First-principles data

NbWSn2S8 (Cm) by PBE+D3(BJ) -> cell volume per atom 20.4 Å^3/atom
LaYTa2O8 (P2), W substituting for Ta (site 1 of 2), 1 in 4 by PBE0@PBE -> computed widest DOS gap near the Fermi level EF 3.394 eV, computed HOMO-LUMO energy gap ΔEHL 2.268 eV, net spin magnetization integrated over the cell 1 μB, largest local magnetic moment (spin contribution) 0.651 μB
MgSiO3 (C2/m), (001) surface, 11.1 Å film by HSE06@PBE -> computed bandgap energy 4.32 eV; vs measured: bulk MgSiO3 (enstatite, Pbca): band gap = 8.8 eV (300 K, normal-incidence specular reflectance)
MoPt2-type VPt2 (Immm), (010) surface, 5.7 Å film by PBE -> surface energy 2.68 J/m²